When a (112̄0) thin film of SrRh₂Zn intermetallic (thickness t ≈ 11 Å (ordered-cell indices), Ir substitution at the outermost Rh sites) is calculated with DFT-HSE06, the N(E) within ~0.2 eV of EF is 0.519 states/eV per atom. When a substitutional Ru impurity at the vanadium site (Ru_V) in aluminum orthovanadate [F4̄3m] (1 out of 4) is calculated with DFT-HSE06 (remark: doubtful), the calculated maximum bandgap in the neighbourhood of the Fermi energy is 2.044 eV. When the (101) surface of Pu₂Pd₂In intermetallic [P4/mbm] (5.2 Å thick layer) is calculated with DFT (LDA) (remark: not the ground state; doubtful: it includes the strain energy of another functional's geometry), the surface energy σ is 1.38 J m-2. When the (101) surface of Ti₄IrRh intermetallic [P4/mmm] (11.6 Å thick layer) is calculated with DFT-r2SCAN, the work function is 3.29 eV. When a neutral Mo-on-Te antisite (site 1 of 2) in ZrMo3S6Te2 [P3m1] (36-atom cell, from the pure elements) is calculated with DFT-HSE06 (remark: doubtful: it includes the strain energy of another functional's geometry), the E_f is 4.12 eV. When the (001) surface of rhodium tin telluride (RhSnTe) [P2₁/c] (12.0 Å thick layer) is calculated with DFT-r2SCAN, the surface energy σ is 0.82 J m-2. We ran rVV10 on 1T-tantalum(IV) sulfide and found that its N(E) within ~0.4 eV of EF is 0.492 states/eV per atom. We ran DFT-PBEsol on a neutral B interstitial (Bᵢ) in lanthanum gallium antimonide (La₂GaSb₄) [P4̄m2] (vs. pure elements, 28 atoms/cell) and found that its E_f is 2.56 eV.